First-principles data

a-InGaZnO (In:Ga:Zn = 1:3:2), Ga atom (neighbours O at 1.88, 1.88, 1.95 and 2.02 Å; H at 1.71 Å; nearest metal In at 3.01 Å; 1.71 Å from the defect) at an O vacancy holding one H (charge +1; as H on metal; the missing O was bonded to 1 In and 2 Ga; nearest metals Ga at 1.8 Å, In at 2.1 Å, Ga at 2.8 Å, Ga at 3.2 Å and Ga at 3.2 Å)
functional: HSE06 on r²SCAN geometries
remark: such values missed their lab check; a learned potential made the glass
⁷¹Ga quadrupole coupling C_Q (eQV_zz/h): 25.9 MHz
EFG tensor asymmetry: 0.32

(0001)-oriented α-Al2O3 with its surface hydroxylated to 15.3 bridging OH per nm², Hf atom (in C9H24HfN3; bonded to 3 N, and to 3 O of the surface) of the adsorbed product of the step O-H* + Hf(NEtMe)4 → O-Hf(NEtMe)3* + HNEtMe, adsorbed at a surface density of 0.73 × 10¹⁴ per cm²
functional: r²SCAN+rVV10
remark: the product may have lower forms
min. Hf-N bond distance: 2.06 Å
distance from Hf to its farthest bonded N neighbor: 2.11 Å
shortest Hf–O bond length to the surface: 2.08 Å
distance from Hf to the farthest surface O atom bonded to it: 2.36 Å
height relative to the topmost heavy atom of the surface before adsorption: 1.8 Å

the aqueous cleavage of the Si-O bond of SiF3-OSO2OH (a cluster model of SiO2 in sulfuric acid) by water, 3 further explicit waters, in pure water, associative path
functional: PBE0-D3(BJ)/SMD//B3LYP-D4
remark: this method missed its lab check
Gibbs energy change ΔG for forming the prereaction complex from the separated reactants at 25 °C: -59.1 kJ mol⁻¹
first transition-state free energy referenced to the reactants at infinite separation (silicon–oxygen bond formation, 25 °C): -47.6 kJ mol⁻¹
Gibbs free energy at 25 °C of adduct intermediate Int1 referenced to the infinitely separated reactants: -59.9 kJ mol⁻¹
TS2 free energy referenced to the free reactants (H-transfer step, T = 25 °C): -48.7 kJ mol⁻¹
free energy of intermediate 2 (an adduct) with respect to the isolated reactants at 25 °C: -74.8 kJ mol⁻¹
free energy of the third transition state (Si-O bond breaking) with respect to the isolated reactants at 25 °C: -57.8 kJ mol⁻¹

bare ruthenium(0001), reaction HfCp(NMe2)3 → Hf(C5H5)(NMe2)2* + NMe2* (HfCp(NMe2)3 = (cyclopentadienyl)tris(dimethylamido)hafnium) at a full inhibitor layer of butylamine (bound by BuNH2 → C4H10N* + ½ H2; 2.5 per nm²), 1.57 nm² supercell
functional: r²SCAN+rVV10
remark: an unconfirmed saddle; the inhibitors move aside, over an unknown barrier
Bader charge of the reacting Ru atom at the transition state: 0.09 e
Bader charge of the reacting Hf atom at the transition state: 2.35 e
Bader charge of the reacting N atom at the transition state: -1.09 e

the reaction Mo(NH2)Cl* → Mo(NH)Cl* + H* on Mo/N-terminated β-Mo2N(001)
functional: optB88-vdW//rev-vdW-DF2
remark: the same calculation in rev-vdW-DF2 missed its lab check; the program warned about an electronic state
transition-state energy relative to the adsorbed reactant: 1.24 eV

gaseous CoCl(CO)2⁻, anion of: dicarbonylchlorocobalt
functional: ωB97M-V//ωB97X-D3(BJ)
remark: spin-contaminated
lowest-energy spin multiplicity: 2

freestanding HfO2 membrane with (001) faces and 8 cation layers, derived from the tetragonal P42/nmc polymorph, top and bottom surfaces each with 2 H2O added per 25 Å², Miller indices of the 3.6 × 3.6 × 5.2 Å cell
functional: PBEsol on r²SCAN+rVV10 geometries
remark: not checked against measurements; it may have no barrier to the lower form; only metastable
total energy referenced to the bulk monoclinic (P21/c) crystal and isolated H2O molecules at T = 0 K: 151.2 meV per cation

N-substituted t-phase Hf0.5Zr0.5O2 (space group P42/nmc), 3.12% of anion sites N, 1.56% of O sites vacant for charge compensation, εxx = εyy = 0% referred to the polar phase's (001) plane, this phase's own lowest-energy orientation, one SQS realization, Hf16Zr16O61N2
functional: r²SCAN+rVV10
remark: the tetragonal cell is distorted, and is tetragonal only on average
N effective coordination number: 3.8
mean bond length of nitrogen atoms: 2.160 Å

asymmetric 41.0° grain boundary (1 -11 7)/(3 -3 1) (Σ57) in bcc Mo
functional: DFT (r2SCAN)
remark: not checked against measurements
excess energy of the grain boundary per unit area: 2.3 J m-2

BN (F-43m), Cl_i defect
functional: DD-RSH-CAM
remark: a lower state may be missing; this method missed its lab check
(0/+) donor level above the valence band: 3.94 eV
(0/+) donor level below the conduction band: 2.60 eV

amorphous SiO2 dried to 1.4 free OH per nm², with strained Si atoms exposed, reaction [C6H5N]H* + MoO2Cl2 → [C6H5N]MoO2Cl* + HCl at a full inhibitor layer of aniline (bound by aniline → C6H6N* + H*; 1.4 per nm²), in-plane cell area 1.45 nm², pressure of the gas 10 Pa
functional: transition-state theory on optB88-vdW//r²SCAN+rVV10
remark: not checked against measurements; one patch of a glass that a learned potential made; the slab has a lower form; with estimated vibrations
Ea(from adsorbed state, 400 °C) in the Arrhenius rate law: 1.18 eV
decadic logarithm of the rate coefficient in s⁻¹ for reaction out of the adsorbed state at 400 °C: 4.4
log10 of the reverse rate constant in s⁻¹ at 400 °C: 9.0
decadic logarithm of the reaction probability per incident molecule at 400 °C: -8.6

Si on Ti's site in amorphous TiSi, mean over sites
functional: PBEsol on r²SCAN geometries
remark: not checked against measurements; a learned potential made the glass; sites were chosen for an easy hop of the host's atom
barrier to jump into a neighbouring Ti vacancy: 0.50 eV

zirconium silicide Zr2Si (I4/mcm), r2SCAN-relaxed structure
functional: LAK + Boltzmann transport with a constant mean free path
remark: the same calculation in r2SCAN missed its lab check; a component's sign depends on the scattering that is assumed; so anisotropic that a polycrystal's value can lie far from the mean
ordinary low-field Hall coefficient RH for B ∥ a at 295 K (negative for electrons): -0.255 ×10⁻¹⁰ m³/C
RH (ordinary, B → 0, B ∥ c, T = 295 K, negative if electron-like): 9.60 ×10⁻¹⁰ m³/C
directional mean of the ordinary Hall coefficient for ωcτ ≪ 1 at 295 K (RH < 0 for electrons): 3.03 ×10⁻¹⁰ m³/C

isolated neutral N–Hg diatomic system, lowest-energy electronic solution found, head-on encounter, energy as ECM
functional: scalar-relativistic PBE0
remark: not checked against measurements
classical turning point at 1 eV: 1.863 Å
classical turning point at 3 eV: 1.624 Å
classical turning point at 10 eV: 1.376 Å
classical turning point at 30 eV: 1.151 Å
classical turning point at 100 eV: 0.900 Å
classical turning point at 300 eV: 0.687 Å

ZnInGaO4 (R3m), Li on In's site
functional: r²SCAN with HSE06 band edges + a polaron self-interaction correction
remark: such peaks were too low in GaN
luminescence peak if a centre of charge -1 captures an electron radiatively: 0.76 eV

dissociative electron attachment to gas-phase Ge2H6 yielding H⁻ and GeH2(GeH3)
functional: B2GP-PLYP-D3(BJ)//ωB97X-D3(BJ)
remark: not checked against measurements
0 K thermochemical limit for the reaction: 2.91 eV